| Crystal | Space group | System | Method | Result |
|---|---|---|---|---|
| Cu3MgScSe4 | P-43m | - | r2SCAN meta-GGA | average on-site force constant of Cu 46 N/m; average on-site force constant of Mg 92 N/m; average on-site force constant of Sc 215 N/m; average on-site force constant of Se 127 N/m |
| Y₃AlO₆ | R-3 | temp. 300 K | r2SCAN meta-GGA | 100 × F_cubic/F_harmonic at classical thermal displacements 13; four-phonon scattering as a percentage of all scattering of heat-carrying phonons 2; percentage of κ_lat carried by phonon coherences 5 |
| β-Mg₂P₂O₇ | C2/m | p-type transport | r²SCAN+SOC | Seebeck coefficient S at T = 300 K and doping concentration 1e+18 cm⁻³ 641 μV/K; Seebeck coefficient S at T = 300 K and doping concentration 1e+19 cm⁻³ 444 μV/K; Seebeck coefficient S at T = 300 K and doping concentration 1e+20 cm⁻³ 251 μV/K; Seebeck coefficient S at T = 300 K and doping concentration 1e+21 cm⁻³ 93 μV/K |
| Lu(SeO3)F | P21/m | electrons | r²SCAN+SOC | Seebeck coefficient S at T = 900 K and doping concentration 1e+18 cm⁻³ -716 μV/K; Seebeck coefficient S at T = 900 K and doping concentration 1e+19 cm⁻³ -518 μV/K; Seebeck coefficient S at T = 900 K and doping concentration 1e+20 cm⁻³ -322 μV/K; Seebeck coefficient S at T = 900 K and doping concentration 1e+21 cm⁻³ -142 μV/K |